DFT results

ThPu₂I₆ (R3m, no. 160); r²SCAN+rVV10; magnetic moment: 0.00 μB/atom